compound & symmetry & case & theory & density of electronic states g(E) within roughly 0.4 eV on either side of the Fermi level [states/eV per atom] \\
\hline
orthorhombic ZrNbB₄ & Pmmm & 1/1 superlattice & WC & 0.264 \\